DFT results

Compound  Space group  Method  Remark  Density of states within about 0.4 eV of the Fermi level [states/eV per atom]
HgAgBrI  P3m1  PBE+D3(BJ)  doubtful  0.516
W2MoReS8  Pm  optB88-vdW  -  0.320